DFT results

We ran r2SCAN ΔSCF on r2SCAN+rVV10 geometries on a surface Ge atom (bonded to H and 2 Ge, and to C of the adsorbate; 0.1 Å above the adsorbate-free surface's top heavy atom) beside reacted hexafluorobutadiene (inserted into a surface Ge-Si bond) on Si$_{0.5}$Ge$_{0.5}$(100)-2×1 with 1 ML of H (one on every dimer atom) (coverage 0.82 × 10¹⁴ cm⁻²) (remark: its lab check passed, but had no case like this; one random arrangement of the alloy; a 3p hole stands in for the 3d one; other products may be lower) and found that its core-level Ge 3d5/2 binding energy (from the vacuum level of the adsorbate-free surface, calibrated to one measured line) is 34.09 eV, its core-level Ge 3d5/2 binding-energy shift (relative to the substrate's own line) is 0.46 eV, its initial-state part of the Ge 3d5/2 shift (relative to the substrate's own line) is 0.18 eV and its final-state (screening) part of the Ge 3d5/2 shift (relative to the substrate's own line) is 0.28 eV. When a surface Ge atom (bonded to 4 Ge; 1.4 Å below the surface's top heavy atom; one of 9 alike) of bare Ge(111), with adatoms and rest atoms (2×2) is calculated with PBEsol ΔSCF on r2SCAN+rVV10 geometries (remark: the real surface's full reconstruction is left out; a 3p hole stands in for the 3d one), the core-level Ge 3d5/2 binding energy (from the vacuum level, calibrated to one measured line) is 33.60 eV and the core-level Ge 3d5/2 binding-energy shift (relative to the substrate's own line) is -0.25 eV.